DFT results

1. Gd3AlO in P-4m2, at 6 GPa: r²SCAN+SOC D(E) averaged from about 0.4 eV below to about 0.4 eV above EF 0.473 states/eV per atom, max. atomic spin moment ms 6.901 μ_B, largest magnitude of the atomic orbital moment μL 0.014 μ_B
2. Al5RhZr in P4/mmm, #123, -1.6% biaxial strain in the (100) plane: LDA D(E) averaged from about 0.2 eV below to about 0.2 eV above EF 0.321 states/eV per atom, strain energy 8.050 meV per atom, half-trace of the in-plane stress tensor (compression negative) -4.947 GPa
3. Zn2CdMgO4 in I-42m, #121: MACE-MPA-0 (machine-learned potential) Hill-averaged shear modulus GH 33.45 GPa, Young's modulus (Voigt–Reuss–Hill average) 90.97 GPa, elastic modulus C11 133.9 GPa, elastic modulus C12 98.83 GPa, elastic modulus C13 95.97 GPa, elastic modulus C33 124.8 GPa
4. Ca2CPNIBr in Pm, #6: PBEsol formation energy from the elements -1.10 eV/atom
5. TlInF6 in R-3, #148: WC (remark: doubtful: it includes the strain energy of another functional's geometry) formation energy from the elements -2.12 eV/atom
6. C16H8F4I2N2O2 in P-1: rVV10 harmonic mean of the directional hole effective masses 1.468 mₑ
7. MgSbAlTe4 in I-4, #82: PBE0 calculated Eg 1.20 eV
8. Cu3CaO4 in Cmmm, #65, -1.5% uniaxial strain along [010]: MACE-MPA-0 (machine-learned potential) volume per atom 12.2 Å^3/atom
9. Tl2O2ClBr in Pmm2, #25: rev-vdW-DF2 (remark: doubtful) harmonic mean of the directional hole effective masses 1.641 mₑ
10. GaInS3 in Cmc2_1, #36, -1.2% biaxial strain in the (010) plane: rev-vdW-DF2 harmonic mean of the directional hole effective masses 0.779 mₑ, strain energy 2.740 meV per atom, half-trace of the in-plane stress tensor (compression negative) -1.534 GPa
11. Mg2Cd5Te7 in R3m, #160, -1.6% uniaxial strain along [0001]: r²SCAN average Poisson strain 0.457 %
12. CsKAs3 in Fmmm: PET-MAD-S 1.6 (machine-learned potential) lowest optical phonon frequency at Γ (imaginary shown as negative) -35.80 1/cm
13. Ga2MgAg2Y2 in P1, #1, P1 order: HSE06 (remark: doubtful: it includes the strain energy of another functional's geometry) formation energy from the elements -0.40 eV/atom
14. AsNO in I2_12_12_1, #24: r²SCAN compression modulus 46 GPa
15. Al4SnGeTe2 in I-4, -2.4% uniaxial strain along [110]: PBEsol calculated Eg 0.73 eV
16. FePdSrAs2 in F222, #22: HSE06 D(E) averaged from about 0.4 eV below to about 0.4 eV above EF 0.328 states/eV per atom, max. atomic spin moment ms 3.123 μ_B
17. Bi2Cr2Ra in I4/mmm, #139, at 0.5 GPa: PBEsol calculated Eg 0.00 eV
18. Co4Pd3 in I4/mmm: PET-OMat-S (machine-learned potential) elastic modulus C44 101.3 GPa, Voigt-Reuss-Hill Poisson ratio ν_VRH 0.307, vL (polycrystal) 5.163 km s⁻¹, transverse acoustic velocity vT in polycrystalline form 2.724 km s⁻¹, elastic Debye temperature θD 386.8 K
19. Pd2Ba2SeS3 in Ima2, #46: optB88-vdW (remark: doubtful: it includes the strain energy of another functional's geometry) energy relative to the ordered Pm structure -0.562 meV per atom
20. La2NiGa10 in I4/mmm: r²SCAN D(E) averaged from about 0.4 eV below to about 0.4 eV above EF 0.246 states/eV per atom
21. Pb2CdSn2S5 in R-3m, -0.5% biaxial strain in the (0001) plane: r²SCAN strain energy 0.403 meV per atom, half-trace of the in-plane stress tensor (compression negative) -0.470 GPa
22. C34H24Se2 in C2/c, #15: LDA calculated min. direct gap 0.714 eV
23. ZnBeTe2 in P-4m2, #115, +1.5% biaxial strain in the (001) plane, other dimensions held: PBEsol mean nearest-neighbour (NN) spacing 2.522 Å, shortest Be–neighbor distance in the first coordination shell 2.487 Å, longest center-to-vertex distance in the Be coordination polyhedron 2.487 Å
24. Ag5ZrLu4 in P4/mmm, #123, on the lattice of Sc4ZrAg5: HSE06 D(E) averaged from about 0.2 eV below to about 0.2 eV above EF 0.570 states/eV per atom